DFT results

compound & space group & case & theory & volume [Å³ per atom] \\
\hline
IrPtGe2Si2 & R-3m & +2.4% biaxial strain in the (0001) plane & r2SCAN & 16.9 \\